Relaxed structures from a DFT study of Ni(CO)2 adsorbed on Al-terminated Ni2Al3(10-11)

They can include metastable forms and reference structures, such as a clean host or a free molecule. Learned potentials proposed many of the starting structures, and made any amorphous part.

A slab (Al60C2Ni31O2), relaxed in rev-vdW-DF2 with the first 50 atoms held:
95
Lattice="11.7163 0 0 -5.5533 10.3166 0 0 0 25" pbc="T T F"
Al 5.361 1.13 6
Al 1.908 3.193 6
Al -1.546 5.256 6
Al 6.716 7.32 6
Al 3.262 9.383 6
Al 2.685 0.572 6.107
Al 8.154 1.882 6.054
Al -0.769 2.635 6.107
Al 4.7 3.946 6.054
Al 7.493 4.698 6.107
Al 1.246 6.009 6.054
Al 4.039 6.762 6.107
Al -2.208 8.072 6.054
Al 0.585 8.825 6.107
Al 6.055 10.136 6.054
Ni 9.837 0.777 7.418
Ni 6.383 2.841 7.418
Ni 2.929 4.904 7.418
Ni -0.524 6.967 7.418
Ni -3.978 9.031 7.418
Ni 7.162 0.221 7.528
Ni 3.708 2.284 7.528
Ni 0.254 4.348 7.528
Ni -3.2 6.411 7.528
Ni 5.063 8.474 7.528
Al 2.598 0.427 8.839
Al -0.856 2.49 8.839
Al 7.407 4.553 8.839
Al 3.953 6.617 8.839
Al 0.499 8.68 8.839
Al 5.391 1.179 8.892
Al 8.184 1.932 8.946
Al 1.937 3.243 8.892
Al 4.73 3.995 8.946
Al -1.517 5.306 8.892
Al 1.276 6.059 8.946
Al 6.746 7.369 8.892
Al -2.178 8.122 8.946
Al 3.292 9.433 8.892
Al 6.085 10.185 8.946
Ni 7.074 0.074 10.257
Ni 3.62 2.138 10.257
Ni 0.166 4.201 10.257
Ni -3.287 6.264 10.257
Ni 4.975 8.328 10.257
Ni 0.945 1.582 10.366
Ni 9.207 3.645 10.366
Ni 5.753 5.708 10.366
Ni 2.299 7.771 10.366
Ni -1.155 9.835 10.366
Al 4.663 3.855 11.642
Al 1.196 5.925 11.646
Al -2.261 7.98 11.633
Al 5.999 10.055 11.63
Al 2.601 0.44 11.691
Al 8.096 1.784 11.68
Al -0.842 2.514 11.7
Al 7.417 4.572 11.714
Al 3.96 6.629 11.704
Al 0.524 8.725 11.744
Al 5.407 1.211 11.803
Al 1.968 3.285 11.763
Al -1.493 5.342 11.767
Al 6.763 7.409 11.765
Al 3.318 9.465 11.796
Ni -1.286 9.641 13.15
Ni 9.906 0.879 13.22
Ni 0.852 1.399 13.176
Ni 9.104 3.464 13.217
Ni 5.63 5.535 13.201
Ni 2.178 7.598 13.196
Ni 6.451 2.915 13.257
Ni 2.999 4.972 13.275
Ni -0.482 7.037 13.276
Ni -3.947 9.114 13.254
Al 2.742 0.628 14.439
Al 4.57 3.635 14.42
Al 1.107 5.744 14.426
Al -2.379 7.818 14.415
Al 5.869 9.875 14.404
Al 5.394 1.059 14.542
Al 8.08 1.699 14.549
Al -0.716 2.681 14.46
Al 1.909 3.167 14.462
Al 7.506 4.744 14.475
Al -1.56 5.236 14.47
Al 4.059 6.867 14.45
Al 6.7 7.303 14.466
Al 0.53 8.811 14.547
Al 3.21 9.429 14.53
Ni 7.08 0.082 16.045
C 1.914 8.99 17.043
C 6.712 1.492 17.05
O 6.477 2.406 17.729
O 2.142 8.071 17.716

A slab (Al60C2Ni31O2), relaxed in rev-vdW-DF2 with the first 50 atoms held:
95
Lattice="11.7163 0 0 -5.5533 10.3166 0 0 0 25" pbc="T T F"
Al 5.361 1.13 6
Al 1.908 3.193 6
Al -1.546 5.256 6
Al 6.716 7.32 6
Al 3.262 9.383 6
Al 2.685 0.572 6.107
Al 8.154 1.882 6.054
Al -0.769 2.635 6.107
Al 4.7 3.946 6.054
Al 7.493 4.698 6.107
Al 1.246 6.009 6.054
Al 4.039 6.762 6.107
Al -2.208 8.072 6.054
Al 0.585 8.825 6.107
Al 6.055 10.136 6.054
Ni 9.837 0.777 7.418
Ni 6.383 2.841 7.418
Ni 2.929 4.904 7.418
Ni -0.524 6.967 7.418
Ni -3.978 9.031 7.418
Ni 7.162 0.221 7.528
Ni 3.708 2.284 7.528
Ni 0.254 4.348 7.528
Ni -3.2 6.411 7.528
Ni 5.063 8.474 7.528
Al 2.598 0.427 8.839
Al -0.856 2.49 8.839
Al 7.407 4.553 8.839
Al 3.953 6.617 8.839
Al 0.499 8.68 8.839
Al 5.391 1.179 8.892
Al 8.184 1.932 8.946
Al 1.937 3.243 8.892
Al 4.73 3.995 8.946
Al -1.517 5.306 8.892
Al 1.276 6.059 8.946
Al 6.746 7.369 8.892
Al -2.178 8.122 8.946
Al 3.292 9.433 8.892
Al 6.085 10.185 8.946
Ni 7.074 0.074 10.257
Ni 3.62 2.138 10.257
Ni 0.166 4.201 10.257
Ni -3.287 6.264 10.257
Ni 4.975 8.328 10.257
Ni 0.945 1.582 10.366
Ni 9.207 3.645 10.366
Ni 5.753 5.708 10.366
Ni 2.299 7.771 10.366
Ni -1.155 9.835 10.366
Al 8.091 1.806 11.642
Al 1.202 5.92 11.63
Al -2.263 7.981 11.634
Al 6.004 10.051 11.645
Al 2.623 0.465 11.737
Al -0.849 2.502 11.704
Al 4.642 3.849 11.675
Al 7.418 4.571 11.714
Al 3.968 6.64 11.701
Al 0.51 8.689 11.69
Al 5.41 1.207 11.809
Al 1.953 3.278 11.801
Al -1.491 5.34 11.765
Al 6.767 7.407 11.767
Al 3.313 9.48 11.762
Ni -1.262 9.627 13.149
Ni 0.848 1.392 13.194
Ni 9.113 3.455 13.2
Ni 2.983 5.013 13.219
Ni 5.642 5.529 13.219
Ni 2.183 7.603 13.175
Ni 9.865 0.87 13.274
Ni 6.417 2.935 13.257
Ni -0.467 7.034 13.254
Ni -3.937 9.102 13.277
Al 7.947 1.623 14.421
Al 1.105 5.727 14.405
Al -2.351 7.8 14.415
Al 0.608 8.898 14.44
Al 5.887 9.886 14.425
Al 2.708 0.529 14.527
Al -0.69 2.699 14.452
Al 1.958 3.175 14.543
Al 4.563 3.779 14.53
Al 7.528 4.732 14.475
Al -1.552 5.233 14.465
Al 4.054 6.829 14.461
Al 6.704 7.298 14.471
Al 3.238 9.372 14.461
Al 5.295 1.119 14.557
Ni 3.621 2.145 16.043
C 2.219 1.705 17.028
C 5.006 2.599 17.047
O 1.312 1.4 17.689
O 5.906 2.894 17.72

A slab (Al60C2Ni31O2), relaxed in rev-vdW-DF2 with the first 50 atoms held:
95
Lattice="11.7163 0 0 -5.5533 10.3166 0 0 0 25" pbc="T T F"
Al 5.361 1.13 6
Al 1.908 3.193 6
Al -1.546 5.256 6
Al 6.716 7.32 6
Al 3.262 9.383 6
Al 2.685 0.572 6.107
Al 8.154 1.882 6.054
Al -0.769 2.635 6.107
Al 4.7 3.946 6.054
Al 7.493 4.698 6.107
Al 1.246 6.009 6.054
Al 4.039 6.762 6.107
Al -2.208 8.072 6.054
Al 0.585 8.825 6.107
Al 6.055 10.136 6.054
Ni 9.837 0.777 7.418
Ni 6.383 2.841 7.418
Ni 2.929 4.904 7.418
Ni -0.524 6.967 7.418
Ni -3.978 9.031 7.418
Ni 7.162 0.221 7.528
Ni 3.708 2.284 7.528
Ni 0.254 4.348 7.528
Ni -3.2 6.411 7.528
Ni 5.063 8.474 7.528
Al 2.598 0.427 8.839
Al -0.856 2.49 8.839
Al 7.407 4.553 8.839
Al 3.953 6.617 8.839
Al 0.499 8.68 8.839
Al 5.391 1.179 8.892
Al 8.184 1.932 8.946
Al 1.937 3.243 8.892
Al 4.73 3.995 8.946
Al -1.517 5.306 8.892
Al 1.276 6.059 8.946
Al 6.746 7.369 8.892
Al -2.178 8.122 8.946
Al 3.292 9.433 8.892
Al 6.085 10.185 8.946
Ni 7.074 0.074 10.257
Ni 3.62 2.138 10.257
Ni 0.166 4.201 10.257
Ni -3.287 6.264 10.257
Ni 4.975 8.328 10.257
Ni 0.945 1.582 10.366
Ni 9.207 3.645 10.366
Ni 5.753 5.708 10.366
Ni 2.299 7.771 10.366
Ni -1.155 9.835 10.366
Al 8.097 1.802 11.63
Al 1.21 5.917 11.642
Al -2.258 7.987 11.645
Al 6.001 10.043 11.634
Al 2.62 0.467 11.737
Al -0.853 2.504 11.691
Al 4.643 3.848 11.675
Al 7.42 4.578 11.701
Al 3.963 6.635 11.714
Al 0.506 8.692 11.704
Al 5.415 1.21 11.802
Al 1.953 3.272 11.809
Al -1.485 5.348 11.762
Al 6.769 7.406 11.767
Al 3.31 9.472 11.765
Ni 0.813 1.389 13.149
Ni 6.454 2.939 13.219
Ni 9.114 3.463 13.175
Ni 5.648 5.525 13.219
Ni 2.177 7.599 13.2
Ni -1.276 9.66 13.194
Ni 9.87 0.86 13.254
Ni 2.997 4.979 13.258
Ni -0.455 7.035 13.275
Ni -3.935 9.101 13.277
Al 7.974 1.624 14.405
Al -0.715 2.689 14.44
Al 1.116 5.704 14.42
Al -2.348 7.806 14.424
Al 5.884 9.881 14.415
Al 2.636 0.571 14.527
Al 5.322 1.165 14.544
Al 4.62 3.746 14.532
Al 7.545 4.743 14.46
Al -1.545 5.23 14.461
Al 4.053 6.809 14.473
Al 6.702 7.299 14.471
Al 0.604 8.924 14.453
Al 3.245 9.367 14.465
Al 1.93 3.13 14.556
Ni 3.626 2.14 16.042
C 3.893 0.693 17.024
C 3.375 3.575 17.047
O 3.209 4.506 17.723
O -1.502 10.065 17.683

A slab (Al60C2Ni31O2), relaxed in rev-vdW-DF2 with the first 50 atoms held:
95
Lattice="11.7163 0 0 -5.5533 10.3166 0 0 0 25" pbc="T T F"
Al 5.361 1.13 6
Al 1.908 3.193 6
Al -1.546 5.256 6
Al 6.716 7.32 6
Al 3.262 9.383 6
Al 2.685 0.572 6.107
Al 8.154 1.882 6.054
Al -0.769 2.635 6.107
Al 4.7 3.946 6.054
Al 7.493 4.698 6.107
Al 1.246 6.009 6.054
Al 4.039 6.762 6.107
Al -2.208 8.072 6.054
Al 0.585 8.825 6.107
Al 6.055 10.136 6.054
Ni 9.837 0.777 7.418
Ni 6.383 2.841 7.418
Ni 2.929 4.904 7.418
Ni -0.524 6.967 7.418
Ni -3.978 9.031 7.418
Ni 7.162 0.221 7.528
Ni 3.708 2.284 7.528
Ni 0.254 4.348 7.528
Ni -3.2 6.411 7.528
Ni 5.063 8.474 7.528
Al 2.598 0.427 8.839
Al -0.856 2.49 8.839
Al 7.407 4.553 8.839
Al 3.953 6.617 8.839
Al 0.499 8.68 8.839
Al 5.391 1.179 8.892
Al 8.184 1.932 8.946
Al 1.937 3.243 8.892
Al 4.73 3.995 8.946
Al -1.517 5.306 8.892
Al 1.276 6.059 8.946
Al 6.746 7.369 8.892
Al -2.178 8.122 8.946
Al 3.292 9.433 8.892
Al 6.085 10.185 8.946
Ni 7.074 0.074 10.257
Ni 3.62 2.138 10.257
Ni 0.166 4.201 10.257
Ni -3.287 6.264 10.257
Ni 4.975 8.328 10.257
Ni 0.945 1.582 10.366
Ni 9.207 3.645 10.366
Ni 5.753 5.708 10.366
Ni 2.299 7.771 10.366
Ni -1.155 9.835 10.366
Al 4.663 3.854 11.642
Al 1.196 5.924 11.645
Al -2.262 7.98 11.634
Al 5.998 10.055 11.63
Al 2.601 0.441 11.691
Al 8.097 1.785 11.675
Al -0.842 2.514 11.701
Al 7.417 4.572 11.714
Al 3.96 6.629 11.704
Al 0.521 8.721 11.737
Al 5.407 1.209 11.809
Al 1.969 3.284 11.762
Al -1.493 5.343 11.767
Al 6.763 7.409 11.765
Al 3.316 9.463 11.801
Ni -1.287 9.642 13.149
Ni 9.908 0.876 13.219
Ni 0.852 1.399 13.175
Ni 9.102 3.462 13.219
Ni 5.631 5.535 13.2
Ni 2.179 7.597 13.194
Ni 6.45 2.915 13.257
Ni 2.998 4.972 13.274
Ni -0.481 7.037 13.278
Ni -3.946 9.113 13.254
Al 2.739 0.626 14.44
Al 4.57 3.64 14.42
Al 1.106 5.743 14.425
Al -2.379 7.817 14.415
Al 5.874 9.877 14.405
Al 8.073 1.683 14.53
Al -0.717 2.68 14.461
Al 1.909 3.167 14.461
Al 7.506 4.745 14.474
Al -1.56 5.236 14.471
Al 4.058 6.861 14.452
Al 6.698 7.303 14.465
Al 0.537 8.825 14.528
Al 3.222 9.419 14.542
Al 5.384 1.066 14.556
Ni 7.081 0.079 16.043
C 6.824 1.515 17.046
C 1.807 8.955 17.03
O 6.657 2.448 17.718
O 1.97 8.014 17.693

A slab (Al60C2Ni31O2), relaxed in rev-vdW-DF2 with the first 50 atoms held:
95
Lattice="11.7163 0 0 -5.5533 10.3166 0 0 0 25" pbc="T T F"
Al 5.361 1.13 6
Al 1.908 3.193 6
Al -1.546 5.256 6
Al 6.716 7.32 6
Al 3.262 9.383 6
Al 2.685 0.572 6.107
Al 8.154 1.882 6.054
Al -0.769 2.635 6.107
Al 4.7 3.946 6.054
Al 7.493 4.698 6.107
Al 1.246 6.009 6.054
Al 4.039 6.762 6.107
Al -2.208 8.072 6.054
Al 0.585 8.825 6.107
Al 6.055 10.136 6.054
Ni 9.837 0.777 7.418
Ni 6.383 2.841 7.418
Ni 2.929 4.904 7.418
Ni -0.524 6.967 7.418
Ni -3.978 9.031 7.418
Ni 7.162 0.221 7.528
Ni 3.708 2.284 7.528
Ni 0.254 4.348 7.528
Ni -3.2 6.411 7.528
Ni 5.063 8.474 7.528
Al 2.598 0.427 8.839
Al -0.856 2.49 8.839
Al 7.407 4.553 8.839
Al 3.953 6.617 8.839
Al 0.499 8.68 8.839
Al 5.391 1.179 8.892
Al 8.184 1.932 8.946
Al 1.937 3.243 8.892
Al 4.73 3.995 8.946
Al -1.517 5.306 8.892
Al 1.276 6.059 8.946
Al 6.746 7.369 8.892
Al -2.178 8.122 8.946
Al 3.292 9.433 8.892
Al 6.085 10.185 8.946
Ni 7.074 0.074 10.257
Ni 3.62 2.138 10.257
Ni 0.166 4.201 10.257
Ni -3.287 6.264 10.257
Ni 4.975 8.328 10.257
Ni 0.945 1.582 10.366
Ni 9.207 3.645 10.366
Ni 5.753 5.708 10.366
Ni 2.299 7.771 10.366
Ni -1.155 9.835 10.366
Al 1.204 5.922 11.632
Al 5.997 10.064 11.638
Al 2.61 0.452 11.716
Al 8.088 1.79 11.681
Al -0.851 2.501 11.701
Al 4.647 3.838 11.691
Al 7.433 4.591 11.749
Al 3.956 6.63 11.692
Al 6.763 7.435 11.747
Al -2.258 7.983 11.657
Al 0.515 8.695 11.712
Al 5.417 1.217 11.78
Al 1.956 3.283 11.774
Al -1.476 5.342 11.756
Al 3.319 9.467 11.772
Ni 5.657 5.578 13.122
Ni 0.83 1.389 13.2
Ni 6.423 2.913 13.23
Ni 9.105 3.475 13.175
Ni 2.184 7.555 13.185
Ni -1.251 9.653 13.206
Ni 9.876 0.875 13.293
Ni 3.003 4.987 13.289
Ni -0.479 7.042 13.268
Ni -3.93 9.12 13.265
Al -0.68 2.776 14.423
Al -1.662 5.279 14.439
Al 1.038 5.646 14.386
Al 4.113 6.881 14.426
Al 6.772 7.265 14.433
Al 5.855 9.817 14.403
Al 2.715 0.607 14.484
Al 5.351 1.108 14.499
Al 8.041 1.692 14.541
Al 2.025 3.122 14.47
Al -2.336 7.866 14.46
Al 0.63 8.857 14.47
Al 3.186 9.394 14.469
Al 4.659 3.879 14.58
Al 7.424 4.661 14.609
Ni 6.384 2.822 15.92
C 7.879 3.099 16.821
C 5.072 2.487 17.061
O 8.777 3.254 17.547
O 4.279 2.295 17.884
